non-crystalline Ga-Zn oxide of metal composition Ga:Zn = 1:2, O atom (bonded to 1 Ga and 3 Zn; 3.99 Å from the defect) at an O vacancy with one H 2.6 Å away (charge -1; as H on metal; the missing O was bonded to 4 Zn; the metals nearest to the vacant site are Zn at 1.5 Å, Zn at 1.6 Å, Zn at 1.8 Å, Zn at 2.1 Å and Zn at 3.5 Å) / r2SCAN meta-GGA (remark: such values missed their lab check; a learned potential made the glass; metals trap two of the electrons, and in HSE06 such forms are almost never as stable as charge +1) / NQCC C_Q for ¹⁷O: -2.42 MHz / EFG asymmetry parameter η: 0.65
amorphous In-Ga oxide (In:Ga = 2:1), O atom (neighbours In at 2.02 Å (which has 4 O), In at 2.09 Å (5 O), In at 2.12 Å (4 O); 3.28 Å from the defect) at interstitial H (charge -1; as H on metal; nearest metals In at 1.8 Å, In at 2.0 Å, Ga at 2.7 Å, In at 3.5 Å and In at 3.6 Å) / HSE06 on r²SCAN geometries (remark: such values missed their lab check; a learned potential made the glass; usually not the lowest form at this charge; includes a lasting rearrangement of the glass) / NQCC C_Q for ¹⁷O: 6.33 MHz / EFG asymmetry parameter η: 0.41
non-crystalline In-Ga oxide of metal composition In:Ga = 1:1, O atom (bonded to 2 In and 1 Ga; 2.05 Å from the defect) at an O vacancy (charge +2; the missing O was bonded to 2 In and 2 Ga; nearest metals Ga at 2.0 Å, Ga at 2.1 Å, In at 2.4 Å, In at 2.5 Å and Ga at 3.2 Å) / HSE06 on r²SCAN geometries (remark: such values missed their lab check; a learned potential made the glass) / NQCC C_Q for ¹⁷O: 6.46 MHz
non-crystalline In–Ga–Zn oxide with [In]:[Ga]:[Zn] = 2:1:2, O atom (bonded to 2 In and 1 Zn; 3.49 Å from the defect) at an O vacancy holding one H (charge -1; as H on metal; the missing O was bonded to 2 In and 1 Ga; nearest metals Ga at 1.6 Å, In at 1.6 Å, In at 2.8 Å, Ga at 3.2 Å and Zn at 3.5 Å) / LAK on r²SCAN geometries (remark: such values missed their lab check; a learned potential made the glass; it may ionize in a larger cell; metals trap two of the electrons, and in HSE06 such forms are almost never as stable as charge +1) / NQCC C_Q for ¹⁷O: -2.01 MHz
non-crystalline In–Ga–Zn oxide with [In]:[Ga]:[Zn] = 3:1:1, O atom (bonded to 3 In and 1 Zn; 3.92 Å from the defect) at an O vacancy (charge +2; the missing O was bonded to 3 In; nearest metals In at 2.2 Å, In at 2.5 Å, In at 3.1 Å, Ga at 3.5 Å and In at 3.5 Å) / r2SCAN meta-GGA (remark: such values missed their lab check; a learned potential made the glass) / NQCC C_Q for ¹⁷O: -2.56 MHz / EFG asymmetry parameter η: 0.33
non-crystalline In-Ga oxide of metal composition In:Ga = 1:2, O atom (bonded to 1 In and 2 Ga; 2.78 Å from the defect) at an O vacancy holding one H (charge +1; as H on metal; the missing O was bonded to 1 In and 3 Ga; nearest metals Ga at 1.9 Å, Ga at 1.9 Å, Ga at 2.4 Å, In at 2.7 Å and Ga at 3.2 Å) / LAK on r²SCAN geometries (remark: such values missed their lab check; a learned potential made the glass) / NQCC C_Q for ¹⁷O: 3.87 MHz
non-crystalline In-Zn oxide of metal composition In:Zn = 1:5, O atom (bonded to 1 In and 3 Zn; 3.96 Å from the defect) at interstitial H (charge +1; as a hydroxyl; nearest metals Zn at 2.4 Å, Zn at 2.4 Å, Zn at 2.6 Å, Zn at 2.6 Å and In at 2.7 Å) / HSE06 on r²SCAN geometries (remark: such values missed their lab check; a learned potential made the glass; the sign means little, as η is near 1) / NQCC C_Q for ¹⁷O: -2.36 MHz
amorphous In-Ga-Zn oxide (In:Ga:Zn = 10:1:1), O atom (bonded to 3 In and 1 Zn; 3.50 Å from the defect) at interstitial H (charge -1; as H on metal; nearest metals In at 1.8 Å, In at 2.8 Å, Zn at 2.9 Å, Ga at 3.2 Å and In at 3.2 Å) / HSE06 on r²SCAN geometries (remark: such values missed their lab check; a learned potential made the glass; usually not the lowest form at this charge; includes a lasting rearrangement of the glass) / NQCC C_Q for ¹⁷O: 2.63 MHz